{"formula": "InLa4Li2Rh", "sg": "R-3m, no. 166", "xc": "DFT-PBEsol", "formation energy [eV per atom]": -0.29}